Simulation summary

DFT-r2SCAN run on FeGeHf (I4/mmm, tetragonal), (001) surface, film 13.1 angstroms in thickness finished: specific surface energy = 1.8 J/m^2
DFT-r2SCAN run on Cu2MgSc (Fm-3m, cubic), (110) surface, film 6.7 angstroms in thickness finished: specific surface energy = 1.3 J/m^2